Computed values

r²SCAN gives the (0001) surface plane of hexagonal Mo$_2$Tc$_2$C$_3$ (P$\bar{6}$m2) a surface formation energy of 3.26 J m-2.

r2SCAN+rVV10 predicts that the (100) surface of AlSbO4 (I41md) has a surface formation energy of 1.62 J m-2.

r²SCAN predicts that the (0001) surface plane of hexagonal TlBiS$_2$ (P6$_3$/mmc) has a surface formation energy of 0.19 J m-2.

r²SCAN gives the (100) surface plane of monoclinic RuPSe (P2$_1$/c) a surface formation energy of 0.83 J m-2.

r2SCAN+rVV10 predicts that the (100) surface of NaNO3 (P4332) has a surface formation energy of 0.19 J m-2.

r²SCAN gives the (20$\bar{2}$5) surface plane of rhombohedral Ti$_3$Te$_2$O$_{12}$ (R$\bar{3}$) a surface formation energy of 1.05 J m-2.

r²SCAN predicts that the (010) surface plane of monoclinic Ti$_4$Os$_5$Ge (C2/m) has a surface formation energy of 2.95 J m-2.

r²SCAN gives the (110) surface plane of tetragonal Nb$_6$O (P4$_2$/mnm) a surface formation energy of 2.39 J m-2.

r²SCAN gives the (010) surface plane of orthorhombic CuGeB$_6$ (Cmce) a surface formation energy of 1.88 J m-2.

r²SCAN gives the (11-1) surface of RhBiSb (P21/c) a surface formation energy of 0.97 J m-2.

r²SCAN gives the (101) surface of MgPt (P4/mmm) a surface formation energy of 1.42 J m-2.

r2SCAN+rVV10 gives the (111) surface plane of cubic Pt$_6$CuPb (Fm$\bar{3}$m) a surface formation energy of 1.62 J m-2.